First-principles data

We ran r2SCAN+rVV10 on Ge2F2IBr (#9) and found that its average distance from Br to its 2 nearest neighbors is 2.658 Å and its average distance from I to its 2 nearest neighbors is 2.855 Å.

When Rb2LiIrI4Br2 (#12) is calculated with DFT-r2SCAN, the average distance from Br to its 2 nearest neighbors is 2.545 Å and the average distance from I to its 2 nearest neighbors is 2.863 Å.

When CsLiTeBr5Cl (#1) is calculated with DFT-r2SCAN, the average distance from Br to its 2 nearest neighbors is 2.743 Å.

When LuAlBr2Cl4 (P1) is calculated with HSE06+D3, the average distance from Br to its 2 nearest neighbors is 2.624 Å.

When BeZnI3Br (#1) is calculated with HSE06+D3, the average distance from Br to its 2 nearest neighbors is 2.323 Å.